Simulation summary

| Crystal | Space group | Method | E_mix (ref. Ag₂GeS₃ and Ag₂GeTe₃, both Cmc21) [meV atom⁻¹] |
|---|---|---|---|
| Ag₄Ge₂Te₅S | Cm, No. 8 | vdW-DF2 | 16.5 |